First-principles data

crystal	system	theory	remark	log10 of the rate of crossing the barrier in s⁻¹ (from the gas at 1 Torr, per free site, 700 °C)	log10 of the rate of crossing the barrier in s⁻¹ (from the gas at 1 Torr, per free site, 900 °C)	log10 of the rate of crossing the barrier in s⁻¹ (from the gas at 1 Torr, per free site, 1100 °C)
otherwise H-terminated diamond (111) surface	reaction H(g) + NH2* → NH* + H2(g) (abstraction by a radical) at a surface C atom, a neighbouring C bears H, 0.88 nm² cell	transition-state theory on HSE06-D3(BJ)//r2SCAN+rVV10	r2SCAN+rVV10 missed its lab check on barriers	3.3	3.6	3.9